DFT results

CaAsP₂ in P1̄, no. 2, neutral As vacancy (VAs), 32-atom cell
functional: DFT (r2SCAN)
computed E_gap (HOMO-LUMO): 0.000 eV

InGa₂Al₃P₆ in P3m1, no. 156, neutral In vacancy (VIn), 48-atom cell
functional: r2SCAN+rVV10
computed E_gap (HOMO-LUMO): 0.000 eV

cubic TiS₂, Cu substituting for Ti (CuTi), 25% Cu
functional: DFT (r2SCAN)
computed E_gap (HOMO-LUMO): 0.000 eV

In4N3P in Pm, S substituting for P, 1 in 4
functional: hybrid DFT (HSE06)
computed E_gap (HOMO-LUMO): 0.000 eV

Ge₂As₂Te₅ in P3̄m1, no. 164, Mo substituting for Ge (MoGe), 1 in 8
functional: DFT (r2SCAN)
remark: doubtful: the moment doesn't fit the electron count, so bands are partly filled on this k-mesh
computed E_gap (HOMO-LUMO): 0.000 eV

Ge₅C in P3̄m1, no. 164
functional: GFN1-xTB (tight binding)
computed E_gap (HOMO-LUMO): 0.000 eV

ordered AgIn₀.₅Ga₀.₅Te₂ in I4̄2m, no. 121
functional: r2SCAN+rVV10
computed E_gap (HOMO-LUMO): 0.198 eV

La₂Zn₂AsSbO₂ in P4mm, no. 99, In substituting for Zn (InZn), 1 in 8
functional: DFT (PBEsol)
computed E_gap (HOMO-LUMO): 0.000 eV

TiSnPt₂S₈ in P3m1, no. 156
functional: optB88-vdW
computed E_gap (HOMO-LUMO): 0.128 eV

Sr2Zn2Sb2O in P63/mmc, Al substituting for Zn, 1 in 12
functional: DFT (r2SCAN)
computed E_gap (HOMO-LUMO): 0.000 eV

Ga2BiSbO8 in Cmmm, neutral Ga vacancy, 48-atom cell
functional: HISS
computed E_gap (HOMO-LUMO): 1.224 eV
net μ_spin per cell: 3 μ_B
maximum spin magnetic moment on a single atom: 0.851 μ_B

chalcopyrite CuTlS₂ in I4̄2d, no. 122, neutral S vacancy (VS), 32-atom cell
functional: hybrid DFT (HSE06)
computed E_gap (HOMO-LUMO): 0.000 eV

ordered Sn₀.₃₁₂₅Ge₀.₃₁₂₅Si₀.₃₇₅ in P1, no. 1, neutral antisite Sn on the Ge sublattice (SnGe) (site 1 of 5), 32-atom cell
functional: sX-LDA
computed E_gap (HOMO-LUMO): 0.000 eV

MnPt₂Se₆, neutral antisite Se on the Pt sublattice (SePt) in a sheet, 27-atom cell
functional: sX-LDA
remark: doubtful
computed E_gap (HOMO-LUMO): 0.290 eV

SrAs in P6̄m2, no. 187, neutral He in an interstitial position (Heᵢ), 32-atom cell
functional: DFT (LDA)
computed E_gap (HOMO-LUMO): 0.000 eV

wurtz-stannite AgCd₂GaS₄, Ge substituting for S (GeS) (site 1 of 3), 1 in 16
functional: r2SCAN+rVV10
computed E_gap (HOMO-LUMO): 0.455 eV